Calculated properties

Task: estimate the r²SCAN+U result for the (11-20) facet of rhombohedral In3CrF6 in No. 148 (top layer In, then In, 4 F, In and F).
Answer: sphere-integrated magnetisation of the outermost chromium atoms 2.40 μB

Task: estimate the r²SCAN result for the (010) facet of orthorhombic Fe5B6 in No. 65 (top layer a half layer of Fe, then B).
Answer: sphere-integrated magnetisation of the outermost iron atoms 2.19 μB

Q: What does r²SCAN+U+rVV10 give for the (010) facet of monoclinic FeCl2·2H2O in No. 12 (top layer 2 H, then O and FeCl2)?
A: The sphere-integrated magnetisation of the outermost iron atoms is 3.41 μB.

Task: estimate the r²SCAN+U result for the (001) surface of Ca2CoTeO6 in P21/c (ending in half a plane of Ca2O2 over 2 O).
Answer: sphere-integrated magnetisation of the outermost cobalt atoms 2.54 μB

Q: What does r²SCAN give for the (10-12) facet of trigonal SnV2O6 in No. 162 (top layer O, then V, O and O)?
A: The sphere-integrated magnetisation of the outermost vanadium atoms is 0.01 μB.

Q: What does r²SCAN give for the (11-20) surface of La3MnFeS7 in P63 (ending in La over LaS2)?
A: The sphere-integrated magnetisation of the outermost iron atoms is 3.53 μB and the sphere-integrated magnetisation of the outermost manganese atoms is 4.20 μB.

Q: What does r²SCAN+rVV10 give for the (111) facet of cubic cesium hexachloroiridate(IV) in No. 225 (top layer Cs, then 3 Cl)?
A: The sphere-integrated magnetisation of the outermost iridium atoms is 0.57 μB.

Task: estimate the r²SCAN result for the (010) surface of Co2As in Amm2 (ending in Co over As).
Answer: sphere-integrated magnetisation of the outermost cobalt atoms 1.40 μB

Task: estimate the r²SCAN result for the (10-11) facet of rhombohedral PdZrF6 in No. 148 (top layer a half layer of Pd, then F).
Answer: sphere-integrated magnetisation of the outermost palladium atoms 0.00 μB

Task: estimate the r²SCAN+U result for the (101) facet of tetragonal La2MoO5 in No. 87 (top layer O, then LaO).
Answer: sphere-integrated magnetisation of the outermost molybdenum atoms 0.00 μB

Q: What does r²SCAN give for the (011) surface of Ba2Ru7O18 in P-1 (ending in O (out of 3 O) over O, Ru, 2 O (out of 3 O) and Ru)?
A: The sphere-integrated magnetisation of the outermost ruthenium atoms is 0.85 μB.

Task: estimate the r²SCAN result for the (10-10) facet of trigonal U2N2Se in No. 164 (top layer a half layer of Se, then UN).
Answer: sphere-integrated magnetisation of the outermost uranium atoms 1.52 μB

Q: What does r²SCAN give for the (001) surface of V5CrSi2 in P-4m2 (ending in half a plane of V over V2Si)?
A: The sphere-integrated magnetisation of the outermost vanadium atoms is 1.81 μB.

Task: estimate the r²SCAN result for the (01-12) facet of rhombohedral EuCuO2 in No. 166 (top layer O, then EuCu).
Answer: sphere-integrated magnetisation of the outermost europium atoms 6.08 μB

Q: What does r²SCAN+rVV10 give for the (001) facet of triclinic C3H8Cl5N2NaO2Os in No. 2 (top layer H, then C, H, a half layer of C, a half layer of H, a half layer of C, N, N and H)?
A: The sphere-integrated magnetisation of the outermost osmium atoms is 0.96 μB.

Q: What does r²SCAN give for the (001) facet of tetragonal NiPd2 in No. 139 (top layer Pd, then Ni)?
A: The sphere-integrated magnetisation of the outermost palladium atoms is 0.30 μB and the sphere-integrated magnetisation of the outermost nickel atoms is 1.11 μB.